Calculated properties

formula	symmetry	case	functional	remark	result
CdMg₄Te₅(001) surface	P2₁, No. 4	against: water	band alignment (HSE06, as a correction to r2SCAN+rVV10)	about 0.4 eV more on a face of like energy	depth of the valence band edge below the water oxidation level at pH 7 with the HSE06 hybrid functional 0.96 eV
AlMg₂LiTe₄(110) surface	I-42m, No. 121	against: water	band alignment (HSE06, as a correction to r2SCAN+rVV10)	about 0.4 eV less on a face of like energy	depth of the valence band edge below the water oxidation level at pH 7 with the HSE06 hybrid functional 1.04 eV; limiting overpotential available for splitting neutral water on the most stable crystal face at the HSE06 level 1.04 eV